DFT results

1. CuHg2BSe4 [I-4]: HSE06 with spin-orbit coupling coefficient of the k-linear term in the conduction-band-edge spin splitting calculated with HSE06 0.07 eV Å, relative weight of the Rashba component in the HSE06 conduction-band-edge spin texture 0.00 %, proportion of conduction band edge spin polarization along one axis, HSE06 hybrid functional 50 %, HSE06 overall share of conduction-band-edge spins along a single axis 50 %, valley splitting at the valence band maximum (HSE06) 0.000 meV, E$_{g}$^dir − E$_{g}$ (HSE06+SOC) 0.00 eV